Relaxed structures from a DFT study of Si on C's site near the interface of SiO2 on the polar faces of 4H-SiC (model 3)

They can include metastable forms and reference structures, such as a clean host or a free molecule. Learned potentials proposed many of the starting structures, and made any amorphous part.

A periodic cell (C181H16O124Si239), relaxed in HSE06:
560
Lattice="10.6704 11.089 0 -11.524 11.089 0 -0.2774 0.1456 26.3739" pbc="T T T"
C 5.499 9.645 0.45
Si 7.333 10.11 0.452
C 7.606 11.951 0.487
C 4.113 4.512 0.601
C 3.255 7.505 0.565
C 6.686 14.868 0.649
C 3.661 15.599 0.615
C 2.811 18.589 0.592
C 1.932 2.177 0.741
C -0.975 3.033 0.721
C 1.145 5.232 0.737
C -5.602 9.655 0.683
C -3.506 11.896 0.687
C -6.507 12.622 0.706
C 4.585 12.632 0.669
C -1.415 14.133 0.75
C -4.401 14.87 0.698
C -0.006 0.04 0.753
C -1.813 5.984 0.778
C -4.806 6.723 0.758
C 6.322 6.725 0.8
C 0.322 8.185 0.79
C -2.595 8.995 0.805
C -8.715 10.414 0.828
C 2.402 10.424 0.808
C -0.404 11.161 0.754
C 1.512 13.289 0.756
C 0.692 16.335 0.772
C -0.179 19.29 0.836
C -2.283 17.133 0.871
Si 5.014 7.964 1.235
Si 4.198 10.884 1.203
Si 9.326 12.368 1.234
Si 6.305 13.118 1.246
Si -7.826 13.846 1.229
Si 3.271 13.85 1.237
Si 0.719 3.509 1.332
Si -2.265 4.256 1.303
Si 2.854 5.753 1.258
Si -3.083 7.217 1.339
Si -6.106 7.952 1.304
Si -6.929 10.888 1.281
Si -1.766 12.372 1.288
Si -4.8 13.128 1.325
Si -5.685 16.08 1.326
Si 5.401 16.083 1.296
Si 2.412 16.844 1.28
Si -0.116 6.466 1.363
Si 2.018 8.672 1.367
Si -0.88 9.458 1.406
Si -3.932 10.193 1.369
Si 0.283 14.603 1.356
Si -2.698 15.363 1.355
Si -0.567 17.565 1.416
Si 1.559 19.76 1.387
C 8.291 9.098 1.526
Si -1.376 20.559 1.511
Si -9.925 11.63 1.621
Si 1.192 11.643 1.619
Si -3.555 18.326 1.555
Si 7.37 9.945 2.984
C 4.131 10.875 3.135
C 6.305 13.146 3.144
C -1.32 1.312 3.185
C 0.759 3.511 3.223
C -2.245 4.238 3.2
C 2.866 5.715 3.169
C -0.102 6.458 3.245
C -3.079 7.214 3.224
C -6.078 7.938 3.199
C 4.965 7.886 3.171
C -3.93 10.157 3.241
C -6.929 10.882 3.198
C -1.795 12.348 3.208
C -4.8 13.101 3.212
C -7.807 13.844 3.161
C 3.294 13.847 3.159
C 0.319 14.582 3.244
C -2.662 15.276 3.245
C -5.674 16.044 3.216
C 5.427 16.079 3.185
C 2.455 16.817 3.188
C 2.035 8.661 3.252
C -0.922 9.42 3.281
C -0.525 17.539 3.293
C 1.651 19.738 3.271
C -9.899 11.627 3.415
C 1.175 11.628 3.408
C -3.501 18.141 3.391
C -1.22 20.489 3.376
Si 5.813 11.44 3.734
Si 2.458 3.998 3.823
Si -0.532 4.735 3.849
Si -3.521 5.474 3.826
Si 4.551 6.181 3.823
Si -4.369 8.426 3.845
Si 3.745 9.15 3.841
Si -5.224 11.377 3.848
Si 8.025 13.593 3.818
Si -6.098 14.326 3.827
Si 5.011 14.355 3.794
Si 2.032 15.085 3.831
Si 4.156 17.305 3.83
Si 0.34 1.818 3.898
Si 1.606 6.938 3.862
Si -1.372 7.691 3.873
Si -7.333 9.159 3.864
Si 0.766 9.88 3.939
Si -2.216 10.64 3.874
Si -8.174 12.134 3.883
Si 2.906 12.128 3.86
Si -0.12 12.875 3.91
Si -3.081 13.565 3.85
Si -0.96 15.81 3.886
Si -3.944 16.456 3.913
Si 1.19 18.026 3.89
Si 6.656 8.16 3.99
Si -10.247 9.869 3.987
Si 9.132 10.706 4
Si -1.79 18.764 3.954
C 2.467 3.992 5.729
C -0.519 4.731 5.745
C -3.513 5.467 5.723
C 4.587 6.199 5.729
C -4.368 8.418 5.739
C 3.75 9.154 5.742
C -5.218 11.37 5.742
C 5.904 11.351 5.663
C 2.918 12.117 5.749
C -3.081 13.577 5.748
C 8.025 13.588 5.721
C -6.082 14.327 5.727
C 5.028 14.329 5.697
C 2.043 15.078 5.733
C 4.167 17.295 5.727
C 0.335 1.783 5.784
C 1.615 6.941 5.756
C -1.372 7.686 5.763
C 6.712 8.366 5.836
C -7.343 9.162 5.761
C 0.767 9.89 5.811
C -2.222 10.634 5.765
C 8.926 10.649 5.847
C -8.186 12.126 5.772
C -0.099 12.865 5.789
C -0.948 15.815 5.778
C -3.945 16.51 5.795
C 1.193 18.032 5.781
C -1.796 18.773 5.83
C -10.299 9.893 5.854
Si -2.227 4.234 6.344
Si 7.18 10.122 6.348
Si 4.193 10.874 6.349
Si 6.313 13.088 6.314
Si 5.448 16.059 6.337
Si -1.36 1.293 6.412
Si 0.766 3.51 6.383
Si 2.888 5.709 6.375
Si -0.091 6.456 6.381
Si -3.082 7.19 6.36
Si -6.072 7.924 6.372
Si 4.999 7.907 6.407
Si 2.047 8.658 6.4
Si -0.947 9.403 6.408
Si -3.935 10.137 6.37
Si -6.918 10.884 6.386
Si -9.897 11.638 6.417
Si 1.196 11.63 6.395
Si -1.802 12.356 6.389
Si -4.796 13.096 6.356
Si 3.327 13.848 6.352
Si -7.78 13.852 6.373
Si 0.34 14.59 6.392
Si -2.65 15.299 6.39
Si -5.663 16.048 6.371
Si 2.47 16.798 6.379
Si -0.51 17.538 6.416
Si -3.506 18.242 6.418
Si 1.638 19.745 6.433
Si -1.34 20.489 6.461
C -2.217 4.238 8.227
C -3.076 7.193 8.243
C 7.168 10.127 8.245
C 4.18 10.878 8.238
C -4.797 13.096 8.238
C 6.305 13.088 8.204
C 3.318 13.847 8.235
C 5.445 16.061 8.223
C -1.366 1.282 8.276
C 0.769 3.507 8.273
C 2.886 5.714 8.266
C -0.083 6.466 8.271
C -6.078 7.922 8.259
C 5.004 7.915 8.282
C 2.043 8.663 8.29
C -0.945 9.409 8.297
C -3.933 10.13 8.257
C -6.927 10.882 8.267
C -9.909 11.638 8.309
C 1.19 11.632 8.288
C -1.798 12.355 8.262
C -7.786 13.852 8.254
C 0.346 14.589 8.279
C -2.639 15.317 8.264
C -5.662 16.06 8.253
C 2.467 16.801 8.268
C -0.503 17.549 8.301
C -3.498 18.268 8.287
C 1.624 19.75 8.317
C -1.358 20.495 8.337
Si -4.361 14.829 8.845
Si 6.738 14.827 8.815
Si -0.096 0.051 8.944
Si 2.047 2.277 8.925
Si -0.941 3.002 8.878
Si 4.154 4.478 8.896
Si 1.186 5.231 8.91
Si -1.791 5.97 8.871
Si -4.779 6.7 8.86
Si 3.305 7.426 8.93
Si 0.336 8.186 8.938
Si -2.647 8.905 8.916
Si -5.644 9.647 8.885
Si 5.456 9.645 8.876
Si -8.629 10.393 8.926
Si 2.47 10.391 8.9
Si -0.524 11.134 8.926
Si -3.507 11.859 8.864
Si 7.592 11.858 8.852
Si -6.515 12.616 8.875
Si 4.589 12.611 8.851
Si 1.627 13.359 8.912
Si -1.364 14.075 8.886
Si 3.737 15.563 8.879
Si 0.768 16.313 8.922
Si -2.209 17.049 8.905
Si -5.212 17.785 8.883
Si 2.894 18.513 8.93
Si -3.069 19.99 8.928
Si -0.08 19.27 8.969
C -3.928 3.744 10.679
C -4.772 6.706 10.736
C -3.515 11.85 10.734
C 7.584 11.849 10.722
C 4.575 12.614 10.735
C -4.356 14.835 10.706
C -0.941 2.989 10.752
C 1.18 5.236 10.808
C -1.773 5.977 10.754
C 3.3 7.424 10.834
C -2.636 8.897 10.828
C -5.648 9.642 10.768
C 5.45 9.642 10.759
C -8.634 10.4 10.819
C 2.462 10.398 10.794
C -11.63 11.149 10.849
C -0.534 11.145 10.835
C -6.525 12.617 10.757
C -9.473 13.373 10.83
C 1.627 13.369 10.82
C -1.366 14.07 10.761
C -7.377 15.571 10.786
C 3.725 15.568 10.771
C 0.759 16.322 10.818
C -2.195 17.061 10.783
C -5.201 17.794 10.755
C 2.881 18.512 10.836
C -3.061 19.984 10.838
C 0.342 8.203 10.857
C -0.079 19.29 10.882
Si -2.212 4.241 11.297
Si -5.216 4.976 11.29
Si -4.797 13.102 11.282
Si 6.301 13.102 11.262
Si -2.635 15.325 11.316
Si -5.647 16.066 11.308
Si 0.744 3.513 11.409
Si -3.068 7.15 11.426
Si -6.065 7.911 11.386
Si 5.027 7.913 11.385
Si -3.936 10.131 11.384
Si 7.16 10.131 11.377
Si -6.917 10.886 11.395
Si 4.176 10.884 11.372
Si -9.911 11.645 11.442
Si 1.187 11.641 11.427
Si -1.851 12.372 11.427
Si 9.244 12.378 11.421
Si 0.321 14.597 11.411
Si -3.494 18.239 11.442
Si 2.873 5.697 11.476
Si -0.083 6.473 11.454
Si -9.037 8.691 11.499
Si 2.054 8.693 11.484
Si -0.942 9.431 11.507
Si -7.758 13.862 11.472
Si 3.343 13.859 11.456
Si 2.454 16.783 11.474
Si -0.503 17.558 11.475
Si -1.368 20.521 11.52
C -2.186 4.255 13.118
C -5.237 4.986 13.103
C -4.803 13.084 13.09
C 6.293 13.085 13.069
C -2.609 15.341 13.136
C -5.666 16.076 13.121
C 7.144 10.109 13.248
C 0.713 3.522 13.287
C -6.06 7.88 13.258
C 5.032 7.883 13.255
C -3.949 10.108 13.259
C -6.896 10.885 13.279
C 4.19 10.883 13.252
C -9.912 11.682 13.322
C 1.183 11.68 13.309
C 9.186 12.393 13.343
C 0.288 14.61 13.289
C 2.866 5.678 13.432
C -0.059 6.489 13.371
C -3.065 7.103 13.35
C -9.006 8.725 13.432
C 2.085 8.726 13.416
C -1.909 12.389 13.351
C -7.724 13.872 13.449
C 3.375 13.871 13.434
C 2.444 16.766 13.431
C -0.482 17.577 13.39
C -3.492 18.194 13.365
C -0.937 9.46 13.467
C -1.366 20.552 13.479
Si 5.896 11.421 13.741
Si 0.241 1.8 13.834
Si -2.814 2.656 13.838
Si -4.348 8.349 13.833
Si 6.744 8.353 13.833
Si -5.187 11.423 13.777
Si -0.183 12.888 13.833
Si -0.582 4.764 13.88
Si -3.558 5.262 13.861
Si 4.634 6.143 13.855
Si 3.859 9.165 13.947
Si -8.157 12.115 13.916
Si 2.937 12.114 13.9
Si -3.238 13.743 13.855
Si -5.87 14.39 13.883
Si 5.227 14.388 13.866
Si -1.005 15.851 13.894
Si -3.984 16.352 13.876
Si 4.212 17.227 13.851
Si 2.392 3.917 14.034
Si 1.649 7.002 14.022
Si -1.379 7.683 14.001
Si -7.23 9.162 13.96
Si -2.311 10.66 13.992
Si 8.777 10.667 13.987
Si 1.969 15.004 14.031
Si 1.23 18.088 14.037
Si -1.805 18.774 14.015
Si -10.285 9.997 14.066
Si 0.811 9.997 14.055
C -3.934 3.728 15.079
C -4.359 14.817 15.098
O 0.086 1.881 15.444
O 5.997 11.637 15.354
O -5.042 11.655 15.392
O -0.334 12.971 15.444
O -0.889 4.841 15.511
O -6.241 5.938 15.461
O 4.849 5.955 15.467
H -1.399 7.654 15.482
O -4.373 8.247 15.457
O 6.708 8.264 15.457
O -8.098 11.935 15.538
O 2.994 11.938 15.522
O -1.312 15.931 15.526
H -1.824 18.746 15.497
O -6.847 9.143 15.588
O 4.231 9.151 15.577
O -2.62 10.674 15.628
O 8.446 10.698 15.618
O 2.05 3.643 15.665
O 1.752 7.213 15.657
O -10.084 10.254 15.709
O 1.013 10.257 15.698
O 1.629 14.734 15.662
O 1.344 18.296 15.673
H -3.932 3.72 16.163
H -4.359 14.813 16.182
Si 7.09 11.12 16.419
Si 1.01 2.66 16.507
Si -5.525 8.741 16.479
Si 5.552 8.759 16.475
Si -3.96 11.099 16.456
Si 0.589 13.753 16.506
Si -9.13 11.269 16.587
Si 1.967 11.273 16.575
Si -0.583 4.896 17.097
Si 4.697 6.074 17.059
Si -1.004 15.986 17.111
Si 4.285 17.14 17.054
Si 1.847 6.787 17.213
Si 1.436 17.865 17.23
O -4.777 9.943 17.267
O 6.3 9.966 17.257
O -9.825 12.549 17.322
O 1.279 12.552 17.318
O 7.423 12.345 17.393
O 0.008 3.445 17.503
O 0.584 5.89 17.494
O 3.164 5.916 17.477
O -5.865 7.528 17.489
O 5.213 7.552 17.492
O -3.568 12.259 17.493
O -0.413 14.532 17.507
O 0.168 16.975 17.507
O 2.754 16.99 17.485
O -8.388 10.55 17.812
O 2.713 10.559 17.801
O 5.072 15.944 17.774
O -6.044 15.972 17.788
O -1.766 5.493 18.033
O -2.186 16.586 18.049
O 1.801 7.891 18.39
O 1.393 18.959 18.419
Si 7.145 12.774 18.901
O -4.535 14.263 18.943
Si -3.917 12.775 18.962
O 6.595 14.286 19.016
Si -5.822 15.202 19.185
Si 5.284 15.214 19.196
Si -1.492 6.32 19.429
O -0.611 7.696 19.384
Si -8.542 10.565 19.422
Si 2.568 10.559 19.411
O -1.023 18.765 19.419
Si -1.924 17.402 19.453
O 6.061 11.792 19.613
O -7.084 14.291 19.625
O 4.015 14.309 19.631
Si 0.888 8.256 19.689
O -4.969 11.779 19.698
O 8.562 12.655 19.671
Si 0.474 19.333 19.713
O -9.961 9.855 19.824
O 1.14 9.864 19.819
O -2.549 12.819 19.826
O -2.955 6.753 19.931
O 3.803 9.618 19.887
O -7.291 9.667 19.937
O -8.498 12.064 20.048
O -3.385 17.837 19.965
O 2.642 12.049 20.063
O -5.122 5.264 20.307
O -5.526 16.305 20.325
O -0.725 5.283 20.419
O -1.182 16.345 20.44
O -5.247 7.919 20.472
O 5.838 7.866 20.528
Si -4.341 6.611 20.732
Si -7.707 13.294 20.75
Si 3.405 13.305 20.759
Si -4.764 17.654 20.774
Si 4.738 8.947 21.019
Si -6.338 8.971 21.037
O 1.324 7.641 21.134
Si 5.84 11.718 21.225
O 0.927 18.748 21.166
Si -5.257 11.717 21.302
Si 8.661 12.746 21.272
Si -2.521 12.897 21.433
O -6.526 12.645 21.647
O 4.618 12.684 21.639
O -1.63 3.148 21.688
O 5.54 10.198 21.686
Si -0.768 4.49 21.822
O -5.526 10.187 21.756
O -8.627 14.157 21.751
O 2.469 14.16 21.761
O 9.758 11.733 21.882
O 7.204 12.306 21.867
O -2.208 14.399 21.912
Si -1.225 15.681 21.907
O 2.777 5.717 22.049
O -7.288 8.143 22.038
O 3.757 8.164 22.025
O -1.425 11.886 22.041
O -3.959 12.384 22.002
O 2.331 16.808 22.095
O -3.977 6.459 22.301
Si 2.426 7.286 22.264
O -4.393 17.466 22.342
Si 2.032 18.39 22.295
O 0.68 4.183 22.444
O 0.224 15.262 22.451
Si 2.283 4.283 22.612
Si 1.828 15.365 22.626
O -1.556 5.399 22.875
O -1.861 16.775 22.91
O 8.717 9.663 23.066
O -2.38 9.742 23.256
Si 9.488 11.075 23.326
Si -2.895 6.06 23.417
Si -1.617 11.154 23.458
Si -3.301 17.181 23.488
O 1.95 7.551 23.827
O 1.59 18.715 23.857
O 6.184 8.77 24.069
O -11.298 11.007 24.12
O -0.146 11.09 24.114
O 2.718 4.231 24.189
O -2.363 7.363 24.187
Si 7.795 8.909 24.166
O 8.551 12.026 24.224
O 2.213 15.307 24.213
O -3.098 18.536 24.349
Si -3.016 8.795 24.403
O -4.618 8.646 24.536
O -2.507 11.987 24.506
O 6.775 13.692 24.508
O -3.753 16.067 24.544
O -3.552 5.161 24.558
O 3.75 9.191 24.575
O 5.807 11.282 24.558
O 4.757 15.162 24.629
O -6.233 15.295 24.615
O -7.119 9.106 24.696
O -5.139 11.123 24.689
O -4.414 13.558 24.689
O 4.057 6.46 24.757
O 3.624 17.492 24.771
Si 5.202 9.783 24.931
Si 3.094 7.756 25.015
Si 7.134 12.212 24.983
Si 3.915 4.872 25.103
Si -7.938 7.742 25.056
Si 3.429 15.914 25.12
Si -5.702 9.684 25.204
Si -3.953 12.121 25.213
Si -4.767 15.015 25.219
Si 6.267 15.045 25.175
O 7.916 9.858 25.452
Si -10.748 11.455 25.566
Si 0.369 11.511 25.573
O 1.329 1.936 25.721
O 0.924 13.075 25.732
O -2.534 9.433 25.799
O -9.396 10.528 25.794
O 1.7 10.561 25.788
H 4.302 12.784 25.946
H -1.214 3.205 25.997
H 0.81 5.37 26.014
H -5.06 6.87 26.038
H -6.765 12.75 25.982
H -1.654 14.298 26.026
H 0.354 16.478 26.049
H -2.055 6.152 26.062
H 6.178 6.871 26.086
H 0.04 8.342 26.067
H -0.469 19.437 26.112
H -2.571 17.34 26.158
